Computed values

| Formula | Space group | System | Method | Remark | Workfunction [eV] | experiment |
|---|---|---|---|---|---|---|
| RhPtGe2 | Pmn21 | (010) surface, 5.5 Å film | r²SCAN+SOC | - | 4.85 | - |
| FeCo$_{4}$Ge | #12 | (100) surface plane, 14.9 Å thick film | GGA-PBEsol | - | 4.44 | - |
| Sc$_{2}$Pd$_{2}$Ga | #71 | (100) surface plane, 8.5 Å thick film | AM05 | - | 3.74 | - |
| BaPdAs | #187 | (11$\bar{2}$0) surface plane, 8.6 Å thick film | HSE06 | - | 3.23 | - |
| HfMoN | #129 | (101) surface plane, 8.8 Å thick film | LDA | - | 4.46 | - |
| MgAg$_{3}$ | #194 | (0001) surface plane, 7.1 Å thick film | AM05 | - | 4.00 | - |
| Pt$_{2}$CuAl | #139 | (100) surface plane, 4.0 Å thick film | LDA | - | 5.39 | - |
| ordered Zr$_{0.6}$Ti$_{0.4}$N | #71 | (010) surface plane, 6.7 Å thick film | SOGGA | - | 2.42 | - |
| BaLa$_{2}$Zn$_{3}$ | #123 | (110) surface plane, 10.7 Å thick film | r²SCAN+SOC | - | 2.75 | - |
| hexagonal close-packed ruthenium | - | (10$\bar{1}$1) surface plane, 8.2 Å thick film | LDA | - | 5.30 | Ru (hexagonal close packed, P63/mmc): work function 4.71 eV |
| Hf$_{2}$ZrTiTe$_{8}$ | #12 | two-dimensional structure, 2 ML | r²SCAN+rVV10 | - | 4.96 | - |
| La2SbO2 | I4/mmm | (101) surface, 7.7 Å film | r²SCAN+SOC | doubtful: the cells may differ in a second way, such as a distortion that only some of them made, so their differences needn't come from the stated change | 1.70 | - |
| Sr2Cu | I4/mmm | (101) surface, 11.0 Å film | GGA-PBEsol | - | 2.61 | - |
| Mo$_{3}$MnGa$_{2}$C$_{2}$ | #156 | (11$\bar{2}$0) surface plane, 6.0 Å thick film | HSE06 | - | 3.99 | - |
| MoMnGaC | P-3m1 | (11-20) surface, 4.4 Å film | r²SCAN | - | 4.07 | - |
| dizirconium carbide | #166 | (11$\bar{2}$0) surface plane, 8.3 Å thick film | r²SCAN | - | 3.01 | - |